With HSE06, we obtain for the (100) surface of Sr2P2O7 in Pnma (ending in O (out of SrO) over P, 2 O, O, Sr (out of SrO), 2 O, Sr, PO, PO, Sr, 2 O and SrO, from the bulk band edges) an ionization energy of 9.17 eV. Calculations on the (001) surface of Ruddlesden–Popper NaLaTiO4 (top layer Na, then O, from the bulk band edges) with HSE06 yield an ionization energy of 5.90 eV. Calculations on the (100) surface of ordered Hf0.5Zr0.5O2 in P2_1/c, No. 14 (top layer O, then Hf, from the bulk band edges) with r2SCAN yield an ionization energy of 6.92 eV. Calculations on the (110) surface of ordered In0.875Al0.125P in F-43m, No. 216 (top layer P, then In4P2, from the bulk band edges) with r2SCAN+rVV10 yield an ionization energy of 5.45 eV. With r2SCAN+rVV10, we obtain for the (011) surface of C13H10CdFNO5 in P-1, No. 2 (top layer O, then 2 H, from the bulk band edges) an ionization energy of 6.87 eV. Calculations on the (001) surface of barium neodymium cobalt sulfide (BaNd2CoS5) in I4/mcm, No. 140 (top layer half a plane of S, then BaCo, from the bulk band edges) with r2SCAN (remark: 4f levels left out) yield an ionization energy of 6.06 eV. Calculations on the (010) surface of ZnBeSe2 in Pmc21 (ending in Se over Be, from the bulk band edges) with r2SCAN yield an ionization energy of 6.02 eV. Calculations on the (100) surface of magnesium beryllium oxide (MgBeO2) in Pna2_1, No. 33 (top layer MgO, then Be, from the bulk band edges) with r2SCAN yield an ionization energy of 6.09 eV. With r2SCAN+U, we obtain for the (100) surface of calcium manganese diphosphate (CaMnP2O7) in P-1, No. 2 (top layer O, then O, from the bulk band edges) an ionization energy of 7.33 eV. Calculations on the (111) surface of α-calcium tetrahydroborate in Fddd, No. 70 (top layer half a plane of H, then H, from the bulk band edges) with r2SCAN yield an ionization energy of 7.83 eV. With r2SCAN, we obtain for the (010) surface of BaRh2(P2O7)2 in P-1, No. 2 (top layer half a plane of Ba, then O, from the bulk band edges) an ionization energy of 5.31 eV. Calculations on the (101) surface of chalcopyrite cadmium germanium diarsenide in I-42d, No. 122 (top layer half a plane of As, then Cd, from the bulk band edges) with r2SCAN+rVV10 yield an ionization energy of 4.60 eV.